r2SCAN+rVV10 predicts that monoclinic LiTeO2Br [#11] has an average volume of lithium atoms by Bader partitioning of 3.5 Å³, an average volume of tellurium atoms by Bader partitioning of 16.6 Å³, an average volume of bromine atoms by Bader partitioning of 34.9 Å³ and an average volume of oxygen atoms by Bader partitioning of 15.1 Å³.
r²SCAN gives tetragonal Pd10Au11Sn3 [#99] an average volume of palladium atoms by Bader partitioning of 16.1 Å³, an average volume of gold atoms by Bader partitioning of 17.5 Å³ and an average volume of tin atoms by Bader partitioning of 15.7 Å³.
r2SCAN+rVV10 predicts that monoclinic CaGa2Cl8 [#15] has an average volume of calcium atoms by Bader partitioning of 13.6 Å³, an average volume of gallium atoms by Bader partitioning of 10.7 Å³ and an average volume of chlorine atoms by Bader partitioning of 31.3 Å³.
r²SCAN predicts that cubic YMgCuZn [#216] has an average volume of yttrium atoms by Bader partitioning of 16.1 Å³, an average volume of magnesium atoms by Bader partitioning of 6.7 Å³, an average volume of copper atoms by Bader partitioning of 25.7 Å³ and an average volume of zinc atoms by Bader partitioning of 26.6 Å³.
r2SCAN+rVV10 predicts that monoclinic CsTlI4 [#14] has an average volume of cesium atoms by Bader partitioning of 42.8 Å³, an average volume of thallium atoms by Bader partitioning of 26.8 Å³ and an average volume of iodine atoms by Bader partitioning of 50.9 Å³.
r2SCAN+rVV10 predicts that triclinic C24H38N6O4P2PdS4 [#2] has an average volume of sulfur atoms by Bader partitioning of 27.1 Å³.
r²SCAN predicts that TiFe2Co [F-43m] has an average volume of titanium atoms by Bader partitioning of 9.3 Å³, an average volume of iron atoms by Bader partitioning of 13.0 Å³ and an average volume of cobalt atoms by Bader partitioning of 13.8 Å³.
r²SCAN predicts that Li2MnPuSe4 [P2/m] has an average volume of lithium atoms by Bader partitioning of 4.0 Å³, an average volume of manganese atoms by Bader partitioning of 12.7 Å³, an average volume of plutonium atoms by Bader partitioning of 19.7 Å³ and an average volume of selenium atoms by Bader partitioning of 33.5 Å³.
r2SCAN+rVV10 predicts that monoclinic C14H10ClN3Pd [#15] has an average volume of palladium atoms by Bader partitioning of 17.7 Å³, an average volume of carbon atoms by Bader partitioning of 10.4 Å³, an average volume of nitrogen atoms by Bader partitioning of 11.1 Å³, an average volume of hydrogen atoms by Bader partitioning of 6.6 Å³ and an average volume of chlorine atoms by Bader partitioning of 34.1 Å³.
r²SCAN predicts that Sc5Ir4Pt [P4/mmm] has an average volume of scandium atoms by Bader partitioning of 9.6 Å³, an average volume of iridium atoms by Bader partitioning of 23.9 Å³ and an average volume of platinum atoms by Bader partitioning of 24.4 Å³.
r²SCAN gives tetragonal CaSc2Pd9 [#123] an average volume of calcium atoms by Bader partitioning of 11.3 Å³, an average volume of scandium atoms by Bader partitioning of 9.9 Å³ and an average volume of palladium atoms by Bader partitioning of 18.1 Å³.
r²SCAN predicts that orthorhombic Ca2Pd4Si3 [#64] has an average volume of calcium atoms by Bader partitioning of 12.7 Å³, an average volume of palladium atoms by Bader partitioning of 20.0 Å³ and an average volume of silicon atoms by Bader partitioning of 15.7 Å³.
r2SCAN+rVV10 gives monoclinic C5H8N4O4 [#9] an average volume of carbon atoms by Bader partitioning of 5.5 Å³, an average volume of hydrogen atoms by Bader partitioning of 3.4 Å³, an average volume of oxygen atoms by Bader partitioning of 17.2 Å³ and an average volume of nitrogen atoms by Bader partitioning of 15.5 Å³.
r2SCAN+rVV10 gives monoclinic KSnI2Br [#11] an average volume of potassium atoms by Bader partitioning of 23.3 Å³, an average volume of tin atoms by Bader partitioning of 25.7 Å³, an average volume of iodine atoms by Bader partitioning of 52.9 Å³ and an average volume of bromine atoms by Bader partitioning of 43.1 Å³.
r²SCAN gives LiTl(NO3)2 [C2/c] an average volume of lithium atoms by Bader partitioning of 3.4 Å³, an average volume of thallium atoms by Bader partitioning of 28.0 Å³, an average volume of nitrogen atoms by Bader partitioning of 5.6 Å³ and an average volume of oxygen atoms by Bader partitioning of 14.8 Å³.
r2SCAN+rVV10 gives monoclinic PbGa2I2Br2 [#12] an average volume of lead atoms by Bader partitioning of 26.1 Å³, an average volume of gallium atoms by Bader partitioning of 24.2 Å³, an average volume of iodine atoms by Bader partitioning of 47.6 Å³ and an average volume of bromine atoms by Bader partitioning of 36.8 Å³.
r2SCAN+rVV10 gives monoclinic Ca2ZnBi2 [#14] an average volume of calcium atoms by Bader partitioning of 15.6 Å³, an average volume of zinc atoms by Bader partitioning of 19.4 Å³ and an average volume of bismuth atoms by Bader partitioning of 47.8 Å³.
r²SCAN predicts that orthorhombic Co2P has an average volume of cobalt atoms by Bader partitioning of 9.7 Å³ and an average volume of phosphorus atoms by Bader partitioning of 12.5 Å³.
r²SCAN predicts that orthorhombic La3B2N4 [#71] has an average volume of lanthanum atoms by Bader partitioning of 19.4 Å³, an average volume of boron atoms by Bader partitioning of 5.5 Å³ and an average volume of nitrogen atoms by Bader partitioning of 14.8 Å³.
r2SCAN+rVV10 gives monoclinic Tl2Ag2ZrSe4 [#12] an average volume of thallium atoms by Bader partitioning of 29.1 Å³, an average volume of silver atoms by Bader partitioning of 18.5 Å³, an average volume of zirconium atoms by Bader partitioning of 13.9 Å³ and an average volume of selenium atoms by Bader partitioning of 28.6 Å³.
r2SCAN+rVV10 gives hexagonal BaO [#176] an average volume of barium atoms by Bader partitioning of 31.2 Å³ and an average volume of oxygen atoms by Bader partitioning of 22.6 Å³.
r²SCAN predicts that cubic TiFeRhSn [#216] has an average volume of titanium atoms by Bader partitioning of 10.0 Å³, an average volume of iron atoms by Bader partitioning of 13.8 Å³, an average volume of rhodium atoms by Bader partitioning of 19.1 Å³ and an average volume of tin atoms by Bader partitioning of 17.4 Å³.
r²SCAN gives cubic ZrPtSn [#216] an average volume of zirconium atoms by Bader partitioning of 14.8 Å³, an average volume of platinum atoms by Bader partitioning of 27.0 Å³ and an average volume of tin atoms by Bader partitioning of 23.1 Å³.
r²SCAN predicts that rhombohedral Li3CeS3 [#148] has an average volume of lithium atoms by Bader partitioning of 3.7 Å³, an average volume of cerium atoms by Bader partitioning of 20.3 Å³ and an average volume of sulfur atoms by Bader partitioning of 37.7 Å³.